At the RPBE//r²SCAN+rVV10 level, tetrakis(dimethylamido)hafnium adsorbed on bare WC(0001), ending in W (lateral cell area: 0.88 nm²) (remark: not checked against measurements) shows a molecular adsorption energy (negative if bound) of -0.21 eV.

According to optB88-vdW//rev-vdW-DF2, the surface reaction HF(ads) → F(ads) + H(ads) on Si-terminated t-WSi2(112), t = tetragonal (remark: the same calculation in rev-vdW-DF2 missed its lab check) has an activation barrier from the adsorbed reactant of 0.38 eV and an energy of the transition state relative to the gas-phase reactant of 0.11 eV.

At the PBEsol + Boltzmann transport level, Al-terminated D513 Cu2Al3(0001) with a flat, clean surface (cut with its top layer 0.95 Å above the next (Cu) layer, primitive surface cell) (remark: the same calculation in r2SCAN missed its lab check on pure metals) shows a diffuseness 1 - p of electron scattering (share of drift momentum lost, 0 if specular) of 0.518, an added resistivity times thickness per surface of a thick film of 13.97 μΩ cm nm, a diffuseness 1 - p of electron scattering (share of drift momentum lost, 0 if specular) (before relaxation) of 0.516 and an added resistivity times thickness per surface of a thick film (if it were fully diffuse) of 26.99 μΩ cm nm.

At the PBEsol on HSE06 geometries level, a Ti-for-Hf substitution in HZO (Pc) (polar orthorhombic phase, Hf and Zr in alternate (001) planes, charge +2, spin 1, about C1 symmetry, nucleus: Zr with 7 O at 2.10 to 2.23 Å, 2.19 Å from the atom with the most spin) (remark: not checked against measurements; a lower, rearranged state exists; the sign means little, as η is near 1) shows a quadrupole coupling eQVzz/h of ⁹¹Zr of 14.7 MHz.

According to DFT (PBEsol), the band of the symmetric C-H stretch of CH3 bonded to C (3 modes per cell) at the reacting site after the step Si-H* + Hf(NEtMe)4 → Si-Hf(NEtMe)3* + HNEtMe on H–Si(111) (one Si–H bond per surface Si) (lateral cell size 1.2 nm²) (remark: not checked against measurements; the product may have lower forms) has an infrared intensity (per cell, field normal to the surface) of 0.5 km/mol.

At the r²SCAN+rVV10//rev-vdW-DF2 level, the dissociation of adsorbed IrF into adsorbed Ir and F on Ir(211) with 16.4 preadsorbed B atoms per nm² (simulation cell of 1.09 nm² in the surface plane) (remark: the same calculation in rev-vdW-DF2 missed its lab check on clean surfaces' barriers; the surface itself rearranges; an adsorbed state may be short-lived; the saddle has no imaginary mode on a rigid slab) shows a reverse activation barrier from the separately adsorbed products of 1.91 eV.

At the transition-state theory on rev-vdW-DF2//r²SCAN+rVV10 level, the reaction O-H* + RuO4 → O-RuO3(OH)* at a full inhibitor layer of trimethoxy(phenyl)silane (bound by SiPh(OMe)3 + H* → SiC8H11O2* + CH4O; 2.1 per nm²) on amorphous SiO2 film surface with an areal OH density of 4.1/nm² (10 Pa gas pressure, 1.45 nm² cell) (remark: not checked against measurements; one patch of a glass that a learned potential made; the slab has a lower form; with estimated vibrations) shows a log10 of the rate constant of the reaction from the adsorbed state in s⁻¹ (250 °C) of -0.9.

At the rev-vdW-DF2 level, splitting of AlH(CH3)2F* into AlH(CH3)F* and CH3* on Al-terminated γ-TiAl(110) (remark: further bonds break past the saddle) shows a Al-C distance in the transition state (breaking bond) of 2.50 Å, a magnitude of the transition state's imaginary frequency (rigid slab) of 103 cm-1, a net Bader charge on the adsorbate in the transition state of -1.73 e and a zero-point correction to the forward barrier of 0.02 eV.

At the PBE0-D3(BJ)//ωB97X-D3(BJ) level, the gas-phase dissociative ionization e⁻ + Ru(CO)(PMe3) → Ru(PMe3)⁺ + CO + 2 e⁻ (remark: not checked against measurements; a ground state's spin is unsure) shows a thermochemical threshold energy at 0 K of 7.89 eV.

At the HSE06 on r²SCAN geometries level, an In atom (neighbours O at 2.02, 2.05, 2.06 and 2.13 Å; nearest metal Ga at 3.24 Å; 2.78 Å from the defect) at an O vacancy (charge +1; the missing O was bonded to 2 In and 2 Ga; nearest metals Ga at 1.9 Å, In at 2.3 Å, Ga at 2.5 Å, In at 2.8 Å and In at 3.6 Å) in amorphous mixed oxide of indium, gallium and zinc in the atomic proportions 2:3:1 (remark: not checked against measurements; a learned potential made the glass; it may ionize in a larger cell; this method's Ga and In couplings were 30 to 70% too small in two measured radicals; the isotropic part lacks core polarization; this form is never the stable one in HSE06) shows an isotropic ¹¹⁵In hyperfine coupling of 96.0 MHz, a principal ¹¹⁵In hyperfine value (smallest in size) of 92.0 MHz, a principal ¹¹⁵In hyperfine value (middle in size) of 93.0 MHz and a principal ¹¹⁵In hyperfine value (largest in size) of 103 MHz.

According to DD-PBE0, O at an interstitial site in amorphous In-Zn oxide (In:Zn = 1:2 at. ratio) (at a site where it rests at charge 0 as a peroxide ion, with O bonded to In at 2.18 Å, In at 2.23 Å, In at 2.32 Å, and O bonded to Zn at 2.02 Å, Zn at 2.05 Å, Zn at 2.27 Å) (remark: a learned potential made the glass; not checked against measurements, and a related check on crystals missed; a single hole may be bound too weakly; one site in one model; includes a lasting rearrangement of the glass; a lower form of another sort isn't counted) has an effective correlation energy U of -1.14 eV.

At the r2SCAN meta-GGA level, the O-site N dopant in a-InGaZnO4 (270 K/ps quench) (charge +1, as N bonded to an O, with O bonded to Zn at 2.05 Å, In at 2.19 Å, and N bonded to Ga at 1.97 Å, In at 2.16 Å, In at 2.24 Å) (remark: a learned potential made the glass) shows a O-N bond length of 1.491 Å, a highest harmonic wavenumber of the defect's atoms, with the host held of 821 cm-1, a Bader charge of that O of -0.85 e and a Bader charge of that N of -0.89 e.

According to PBE0-D3(BJ)//ωB97X-D3(BJ), the entrance-channel complex of the protolysis NbF5(g) + CH3CH(CH3)OH(g) → Nb(CH3CH(CH3)O)F4(g) + HF(g) (multiplicity = 1) (remark: not checked against measurements) has an enthalpy at 298 K relative to the separated reactants of -93.5 kJ/mol.

At the DFT-LDA level, Si-alloyed polar Pca2₁ HfO2 with Si on 6.25% of cation sites ((111) film, +1% biaxial strain, Hf30Si2O64 SQS cell, homogeneous polarization switching via the tetragonal phase) (remark: not checked against measurements; the tetragonal structure is distorted) shows a switching barrier of 27.6 meV per formula unit, an energy of the reversed state relative to the start, with the dopants left in place of 15.7 meV per formula unit and a spontaneous polarization (half the charge switched along c) of 40.1 μC/cm².

At the DFT-LDA level, Pca2₁ Hf0.5Zr0.5O2 ((111) film with εxx = εyy = -3% in the film plane, one quasirandom Hf16Zr16O64 supercell, monodomain, index 1 for the long axis, index 3 for the polarization direction relative to fluorite) (remark: not checked against measurements) shows an elastic constant C44 of 95 GPa, an elastic constant C55 of 109 GPa and an elastic constant C66 of 149 GPa.

At the HSE06 on r²SCAN geometries level, an In atom (neighbours O at 2.10, 2.15, 2.16, 2.24, 2.25 and 2.61 Å; nearest metal Zn at 3.07 Å; 4.89 Å from the defect) at an O vacancy (charge +1; the missing O was bonded to 1 In and 2 Zn; nearest metals In at 1.4 Å, Zn at 2.5 Å, Zn at 2.8 Å, In at 3.0 Å and Zn at 3.2 Å) in amorphous mixed oxide of indium, gallium and zinc in the atomic proportions 2:1:3 (remark: not checked against measurements; a learned potential made the glass; this method's Ga and In couplings were 30 to 70% too small in two measured radicals; the isotropic part lacks core polarization; this form is never the stable one in HSE06) shows an isotropic ¹¹⁵In hyperfine coupling of 44.1 MHz, a principal ¹¹⁵In hyperfine value (smallest in size) of 43.3 MHz, a principal ¹¹⁵In hyperfine value (middle in size) of 43.4 MHz and a principal ¹¹⁵In hyperfine value (largest in size) of 45.8 MHz.